Calculated properties

DFT (r2SCAN) run on IrSc₆O₁₂ in R3̄, start: r²SCAN finished: r²SCAN bandgap before the G₀W₀ correction = 0.95 eV
DFT (r2SCAN) run on hematite (iron sesquioxide), start: r²SCAN finished: r²SCAN bandgap before the G₀W₀ correction = 1.51 eV
DFT (r2SCAN) run on Fe₄SrBaO₈ in P3̄1m, start: r²SCAN finished: r²SCAN bandgap before the G₀W₀ correction = 2.79 eV